DFT results

formula & space group & system & experimental value & theory & remark & result \\
\hline
a free-standing (001) film of 8 cation layers cut from monoclinic (P21/c) HfO2 & - & with 2 × (O replaced by 2 F) on each face per 26 Å² cell & - & HSE06 on r2SCAN+rVV10 geometries & not checked against measurements & E$_{surf}$ (mean of both faces, relative to the crystal and free HF and H2O at 0 K) -0.96 J m⁻²; excess energy over the bulk monoclinic (P21/c) polymorph and free HF and H$_2$O molecules at 0 K -198.3 meV per cation; reaction energy relative to the bare film per O replaced by 2 F, consuming HF and releasing H$_2$O (negative if favorable) -2.123 eV; absolute difference in E$_{vac}$ between the top and bottom surfaces 0.00 eV; ionization energy shift with respect to the bare film (referenced to the bulk band edge, average of both faces) 1.86 eV \\
isolated TiO$_2$(110) slab of 4 cation layers cleaved from bulk anatase (I41/amd) & - & bare & - & one-shot HSE06 on r2SCAN+rVV10 orbitals and geometries & not checked against measurements & E$_{surf}$ (mean of both faces) 1.05 J m⁻² \\
a free-standing (011) film of 8 cation layers cut from monoclinic (P21/c) ZrO2 & - & with 3 HF taken up on each face per 38 Å² cell & - & r2SCAN+rVV10 & not checked against measurements & E$_{surf}$ (mean of both faces, relative to the crystal and free HF at 0 K) -0.87 J m⁻²; excess energy over the bulk monoclinic (P21/c) polymorph and free HF molecules at 0 K -256.9 meV per cation; binding energy per adsorbed HF relative to the pristine film (negative for favorable binding) -2.107 eV \\
Cu & Fm-3m & (112) surface, unreconstructed, vicinal to (111) & Cu (Fm-3m): mean surface energy = 1.73 J/m² (at high temperature, zero creep) & RPBE on rescaled PBEsol geometries & not checked against measurements & E$_{surf}$ 1.26 J m⁻² \\
CuAl$_2$ & I4/mcm & (101) surface, outer planes as cut: Al/Al/Cu/Al at depths of 0.0/1.2/1.5/1.9 Å, axes: 6.0 × 6.0 × 4.9 Å & - & rev-vdW-DF2 & not checked against measurements & E$_{surf}$ (at mid-range chemical potentials) 1.17 J m⁻²; E$_{surf}$ (Al-poor limit) 1.19 J m⁻²; E$_{surf}$ (Al-rich limit) 1.16 J m⁻² \\
unsupported 6-cation-layer Hf$_{0.5}$Zr$_{0.5}$O$_2$ (110) slab cleaved from the tetragonal P42/nmc phase & - & indexed on a 3.6 × 3.6 × 5.2 Å cell, Hf and Zr in alternate planes, at +1.5% biaxial strain, bare, held to its symmetry & - & r2SCAN+rVV10 & not checked against measurements; keeps its phase only while its symmetry is held & E$_{surf}$ (mean of both faces, relative to the equally strained crystal) 2.28 J m⁻²; energy relative to the unstrained bulk monoclinic (P21/c) phase 755.3 meV per cation; ΔE above the lowest-energy configuration found for the same film 207 meV per cation; absolute difference in E$_{vac}$ between the top and bottom surfaces 0.00 eV \\
Co & P63/mmc & (01-18) surface, unreconstructed, vicinal to (0001) & Co (phase not stated): mean surface energy = 2.282 J/m² (high temperature, printed temperature unit doubtful) & PBEsol & not checked against measurements & E$_{surf}$ 2.81 J m⁻² \\
Mo & Im-3m & (312) surface, unreconstructed, vicinal to (211) & Mo (Im-3m): mean surface energy = 1.96 J/m² (at melting point) & RPBE on rescaled PBEsol geometries & not checked against measurements & E$_{surf}$ 2.84 J m⁻² \\
RuAl & Pm-3m & crystal surface cut parallel to the (3 -1 1) plane, unreconstructed, vicinal to Al-ended (100), lowest-energy edge termination in PBEsol at midway chemical potentials, whose least coordinated atom is Al with 6 neighbours, stoichiometric & - & LDA on rescaled PBEsol geometries & not checked against measurements & E$_{surf}$ (chemical potentials midway between the pure elements' limits) 2.01 J m⁻² \\
free-standing (0001) film of 4 cation layers cut from hexagonal (P-3m1) La2O3 & - & indexed on a 3.9 × 3.9 × 6.1 Å cell, bare & - & r2SCAN on r2SCAN+rVV10 geometries & not checked against measurements & E$_{surf}$ (mean of both faces) 0.79 J m⁻²; energy relative to the bulk hexagonal (P-3m1) phase 329.9 meV per cation; absolute difference in E$_{vac}$ between the top and bottom surfaces 0.00 eV \\
substrate-free film of 3 cation layers cut parallel to (0001) from a wurtzite-type ZnO crystal (P63mc) & - & 2×2 cell, with 1 × (O²⁻ added on the positive face and O²⁻ taken off on the negative face) per 36 Å² cell & - & r2SCAN on r2SCAN+rVV10 geometries & not checked against measurements & E$_{surf}$ (mean of both faces) 1.58 J m⁻²; energy referenced to the bulk hexagonal wurtzite (P63mc) crystal 594.1 meV per cation; vacuum level of the positively polarized surface relative to the negatively polarized surface -0.15 eV \\
12-cation-layer α-Al$_2$O$_3$(10-10) slab (corundum, R-3c) in vacuum & - & indexed on a 4.8 × 4.8 × 13.0 Å cell, at +2% biaxial strain, bare & - & r2SCAN on r2SCAN+rVV10 geometries & not checked against measurements & E$_{surf}$ (mean of both faces, relative to the equally strained crystal) 2.33 J m⁻²; energy relative to the bulk α (corundum, R-3c) phase without strain 412.4 meV per cation; energy of the equally strained crystal that it was cut from relative to the bulk α (corundum, R-3c) phase without strain 23.7 meV per cation; absolute difference in E$_{vac}$ between the top and bottom surfaces 0.00 eV \\
ZrAl$_3$ & I4/mmm & (103) surface, outer planes as cut: Al/Al/Al/Al at depths of 0.0/0.4/0.8/1.2 Å, number 1 by rising energy of 2 such terminations, which differ deeper down, axes: 4.0 × 4.0 × 17.3 Å & - & r2SCAN+rVV10//rev-vdW-DF2 & not checked against measurements & E$_{surf}$ (at mid-range chemical potentials) 1.76 J m⁻² \\
substrate-free film of 10 cation layers cut parallel to (11-20) from a wurtzite-type AlN crystal (P63mc) & - & with 1 HCl taken up on each face per 27 Å² cell & - & one-shot HSE06 on r2SCAN+rVV10 orbitals and geometries & not checked against measurements & E$_{surf}$ (mean of both faces, relative to the crystal and free HCl at 0 K) 0.83 J m⁻²; excess energy over bulk wurtzite (space group P63mc) and isolated HCl at 0 K 137.9 meV per cation; binding energy per adsorbed HCl relative to the pristine film (negative for favorable binding) -2.708 eV \\
NiAl & Pm-3m & (2 -1 1) surface, unreconstructed, vicinal to Al-ended (100), third lowest-energy edge termination in PBEsol at midway chemical potentials, whose least coordinated atom is Al with 4 neighbours, with 1 more Al atom per period than the crystal and its terraces would have & - & PBEsol & not checked against measurements & E$_{surf}$ (chemical potentials midway between the pure elements' limits) 2.89 J m⁻² \\
Pt$_2$Si & I4/mmm & (101) surface, outer planes as cut: Pt/Pt/Si/Pt at depths of 0.0/1.7/2.5/3.3 Å, axes: 4.0 × 4.0 × 6.0 Å & - & RPBE//rev-vdW-DF2 & not checked against measurements & E$_{surf}$ (at mid-range chemical potentials) 2.08 J m⁻² \\